{"formula": "Pb2Pd3Ge", "sg": "R-3m", "xc": "SevenNet-0 (machine-learned potential)", "formation energy from the elements [eV/atom]": -0.27}
{"formula": "Au4SrP2", "sg": "R-3m", "xc": "GGA-PBEsol", "formation energy from the elements [eV/atom]": -0.29}
{"formula": "RuCoPdSi6", "sg": "Imm2", "xc": "r²SCAN", "remark": "doubtful: it includes the strain energy of another functional's geometry", "formation energy from the elements [eV/atom]": -0.32}
{"formula": "AlBNP", "sg": "P-6m2", "xc": "MACE-MPA-0 (machine-learned potential)", "remark": "doubtful: it includes the strain energy of another functional's geometry", "formation energy from the elements [eV/atom]": -0.46}
{"formula": "ScCrGe2", "sg": "Cmcm", "xc": "PET-OMat-S (machine-learned potential)", "formation energy from the elements [eV/atom]": -0.16}
{"formula": "alpha-PbSnF4", "sg": "P4/nmm", "xc": "rev-vdW-DF2", "remark": "doubtful: it includes the strain energy of another functional's geometry", "formation energy from the elements [eV/atom]": -2.35}
{"formula": "TaHfCN", "sg": "R3m", "xc": "LAK", "formation energy from the elements [eV/atom]": -1.20}
{"formula": "RbHgBr3", "sg": "Pm-3m", "xc": "GGA-PBEsol", "formation energy from the elements [eV/atom]": -1.09}